Computed values

Task: estimate the PBEsol result for Pd1 Pt2 Sn6(10-10) [P-3m1] (d_slab = 7.9 Å).
Answer: average nearest-neighbor distance 2.704 Å, film thickness t from the outermost nuclear positions 6.433 Å and minimum atomic pair distance r_min 2.612 Å

Task: estimate the r2SCAN+SOC result for C5 Hf4 V1(110) [I4/mmm] (d_slab = 9.1 Å).
Answer: vacuum work function 3.8 eV

Q: What does PBEsol give for the neutral hydrogen interstitial in C2 Nb3 [R-3c] (calculated in a cell of 40 atoms)?
A: The electronic DOS in a window of about ±0.4 eV centered on the Fermi energy is 0.428 states/eV per atom.

Q: What does optB86b-vdW give for iron at the manganese position in orthorhombic MnAl6 (on 1 of 4 sublattice sites)?
A: The electronic DOS in a window of about ±0.4 eV centered on the Fermi energy is 0.311 states/eV per atom.